With r²SCAN, we obtain for Al_Ni in nickel disilicide (NiSi₂) (Fm3̄m) (remark: the real crystal may never be dilute in its defects) a relaxation volume (192-site supercell) of 13.6 Å³, a distance from the defect atom to the nearest Si atom of 2.47 Å and a Bader charge of the Al defect atom of 2.19 e. Calculations on the aqueous oxidation of the Si-H bond of Si(GeH3)3-H (a cluster model of SiGe) by H2O2 (3 further explicit waters, etchant at 1 mol/L, an alternative to the lowest path found, one-step oxidation) with ωB97M-V/C-PCM//B3LYP-D4 (remark: this method missed its lab check; probably too high, as this functional overestimates saddles with a long O-O bond) yield a Gibbs energy barrier at 25 °C (largest rise from the reactants or any minimum reached first) of 184.9 kJ/mol. With harmonic transition-state theory on RPBE//rev-vdW-DF2, we obtain for the reaction Al(N(CH3)2)Br2* → AlBr2* + N(CH3)2* on Al/Sc-terminated Al3Sc(111) a log10 of the forward rate constant in s⁻¹ (200 °C) of 4.8, a log10 of the forward rate constant in s⁻¹ (300 °C) of 6.3, a log10 of the forward rate constant in s⁻¹ (400 °C) of 7.4, a log10 of the backward rate constant in s⁻¹ (300 °C, per site at unit coverages) of 7.0 and a log10 of the reaction probability per collision from the gas (300 °C) of -5.6. Calculations on the reaction W(CO)6 → W(CO)5* + CO on amorphous Al2O3 with 7.2 OH per nm² (1.11 nm² cell) with r²SCAN+rVV10 (remark: not checked against measurements; one patch of a glass that a learned potential made; other bonds change too; the slab has a lower form) yield a reaction energy (from the separated reactants to the adsorbed products) of -0.11 eV, a reaction energy (from the separated reactants to the separated products) of 0.13 eV and a desorption energy of the gaseous product of 0.25 eV. Calculations on an N atom (in C9H24HfN3; bonded to 2 C and Hf, and to Si of the surface; N-C 1.50 to 1.51 Å, N-Hf 2.21 Å, N-surface Si 1.96 Å) of the adsorbed product of the step Hf(NEtMe)4 → Hf(NEtMe)3* + NEtMe* on bare β-Si3N4(0001) (coverage 0.67 per nm²) with PBEsol ΔSCF on r²SCAN+rVV10 geometries (remark: not checked against measurements; the surface is metastable, as it has a lower form; the product may have lower forms) yield a core-level N 1s binding-energy shift (relative to N bonded to 2 C and Hf in gaseous Hf(NEtMe)4) of 2.96 eV. Calculations on gaseous SiF(NH2)⁺ (doublet, cation of: amidofluorosilicon) with ωB97X-D3(BJ) yield a Si-F distance of 1.552 Å, a Si-N distance of 1.638 Å and a F-Si-N angle of 118 degrees. With B2GP-PLYP-D3(BJ)//ωB97X-D3(BJ), we obtain for gaseous FeCpEt(CO) (name: carbonyl(cyclopentadienyl)(ethyl)iron) (remark: not checked against measurements; a ground state's spin is unsure; spin-contaminated) a vertical ionization energy of 7.25 eV and an adiabatic ionization energy of 7.29 eV. Calculations on TiCl₃* on Si-terminated C54-TiSi₂(111) with r²SCAN+rVV10//rev-vdW-DF2 (remark: the same calculation in rev-vdW-DF2 missed its lab check on binding energies) yield a harmonic free energy of adsorption at 10 Pa (200 °C) of -0.48 eV, a harmonic free energy of adsorption at 10 Pa (300 °C) of -0.22 eV and a harmonic free energy of adsorption at 10 Pa (400 °C) of 0.03 eV. Calculations on the gas-phase reaction BiH2(NHMe) → BiH + MeNH2 with PBE0-D3(BJ) (remark: not checked against measurements; the products need a change of spin) yield an activation enthalpy at 298 K (one step) of 139.3 kJ/mol and an activation entropy at 298 K and 1 bar (one step) of 0 J/(mol K). Calculations on the reaction Rh(EtCp)(cod)* → Rh(cyclo[CCH2CH2CHCHCH2CH2CH])(EtCp)* + H* on Rh(211) (cod: 1,5-cyclooctadiene) with RPBE//rev-vdW-DF2 (remark: the reactant is unbound in this method, so this means little) yield an activation barrier from the adsorbed reactant of 0.61 eV. With RPBE//rev-vdW-DF2, we obtain for the reaction AlCpCl* → AlCl* + (Cp)* on Al-terminated θ-CuAl2(001) (remark: no saddle was found on the path) an energy of the proposed path's top above the adsorbed reactant of 0.41 eV. Calculations on wurtzite GaN with Ca on 33.3% of the cation sites and Ta on 16.7% of the cation sites (stress-free, one quasi-random Ga24Ca16Ta8N48 cell) with GGA-PBEsol (remark: not checked against measurements) yield a longitudinal sound speed along c at open circuit of 4.41 km/s. With ωB97M-V//PBE0-D3(BJ), we obtain for gaseous Ni(dmap)2 (dmap: 1-dimethylamino-2-propoxo) (remark: a ground state's spin is unsure) an energy of the triplet relative to the singlet of 16.0 kJ/mol. Calculations on SiMe2Cl2 adsorbed on bare NiSi(010), in the setting Pnma, whose b is the shortest axis (coverage 0.89 per nm², intact) with r²SCAN+rVV10 (remark: the thin slab distorts; the surface is metastable, as it has a lower form; at best metastable, as a reacted form is lower in r2SCAN+rVV10) yield a shortest bond from adsorbate Cl to surface Ni of 2.48 Å and a largest change in Si-Cl bond length on adsorption of 0.036 Å. Calculations on interstitial H next to interstitial O in monoclinic HfO2 (P21/c) (charge -1, C1 symmetry, local vibrational mode: the highest of 3, mainly a stretch of O-H) with PBEsol at r²SCAN's lattice yield a harmonic wavenumber of 3446 cm-1. Calculations on aqueous [Ni(C4H5NO4)(H2O)3] (octahedral, triplet, ligand bound by 1 amine N and 2 carboxyl O; ligand, in any protonation state: iminodiacetate) with ωB97M-V/SMD//B3LYP-D4 with no outer waters yield a HOMO energy of -9.442 eV, a LUMO energy (may be a diffuse state) of 0.575 eV, a continuum solvation energy of -289.2 kJ/mol and a dipole moment of 22.88 D. With PBEsol (partly with r²SCAN force constants) + T-matrix and Boltzmann transport, we obtain for Fᵢ in wurtzite gallium nitride (-1 charge state, excluding phonon scattering by free carriers, isotropic average) (remark: the same calculation in r2SCAN missed its lab check on dopants that give free carriers; the defect's scattering is probably a little low) a threshold defect concentration (lowering the lattice thermal conductivity at 300 K by 10%) of 2e+19 cm⁻³ and a threshold defect concentration (lowering the lattice thermal conductivity at 300 K by 50%) of 2.8e+20 cm⁻³. With transition-state theory on HSE06-D3(BJ)//r²SCAN+rVV10, we obtain for the reaction [C4H12NSi]* + Ru(EtCp)2 → EtCp* + [C4H12NSi]Ru(EtCp)* (Ru(EtCp)2 = bis(ethylcyclopentadienyl)ruthenium) at a full inhibitor layer of bis(dimethylamino)dimethylsilane (bound by SiMe2(NMe2)2 + H* → SiC4H12N* + C2H7N; 2.3 per nm²) on hydroxylated ZrO₂(1̄11) in the monoclinic phase, with 4.5 bridging OH/nm² (supercell area 1.33 nm², p_gas = 10 Pa) (remark: not checked against measurements; from a constrained structure, not a true saddle; the final products' energy is unknown; the reference layer relaxed to a lower form; with estimated vibrations) a log10 of the net rate per site in s⁻¹, ignoring competing reactions (150 °C) of -64.1, a log10 of the net rate per site in s⁻¹, ignoring competing reactions (250 °C) of -52.2 and a log10 of the net rate per site in s⁻¹, ignoring competing reactions (350 °C) of -44.1. Calculations on Ga on Si's site next to S on O's site in α-quartz SiO2 (P3221) (charge +1) with r²SCAN yield a Bader charge of O (one atom 1.9 Å from the defect's centre) of -1.33 e, a Bader charge of O (mean over 2 atoms 2.2 Å from the defect's centre) of -1.45 e, a Bader charge of Si (one atom 2.8 Å from the defect's centre) of 3.13 e, a Bader charge of O (one atom 3.0 Å from the defect's centre) of -1.58 e, a Bader charge of O (one atom 3.1 Å from the defect's centre) of -1.62 e and a Bader charge of Si (mean over 2 atoms 3.2 Å from the defect's centre) of 3.25 e. Calculations on the gas-phase reaction Ta(NtBu)(NMe2)3 + HF → Ta(NtBu)F(NMe2)2 + HNMe2 with CCSD(T)//PBE0-D3(BJ) (remark: not checked against measurements; the reactants first form a complex; the barrier from the reactants' complex may be much higher) yield an activation enthalpy at 298 K (one step, from separated reactants) of -27.8 kJ/mol. Calculations on the transition state of the gas-phase ligand metathesis of SiHCl₃ with AlCl₃ yielding SiCl₄ and AlHCl₂ (reaction path with 2S+1 = 1) with ωB97X-D3(BJ) yield a Al-H distance (forming bond) of 1.69 Å and a Al-H Mayer bond order (forming bond) of 0.40. Calculations on gaseous IrF3 with ωB97M-V//PBE0-D3(BJ) yield a ground-state spin multiplicity of 3. With DFT-LDA, we obtain for w-Al₀.₆₇Sc₀.₃₃N with 6.25% Si and 2.08% compensating vacancies on the cation sublattice (stress-free, Al₂₈Sc₁₆Si₃N₄₈ SQS supercell, one configuration) (remark: the same calculation in r2SCAN+rVV10 missed its lab check) an electromechanical coupling kt² of 24.3 %. Calculations on the reaction CH3* + H* → CH4(g) (recombinative desorption) at an atom of a step's edge and a top atom bonded to it (Si-CH3 and C-H) on H-precovered 4H-SiC(0001̄) surface with bilayer steps, bare only where the reaction needs open sites (surface cell area 2.62 nm²) with r²SCAN+rVV10 (remark: not checked against measurements) yield a reaction energy (to the separated products) of 2.57 eV, a reaction energy (to the adsorbed products, before desorption) of 2.39 eV and a desorption energy of the gaseous product of 0.18 eV.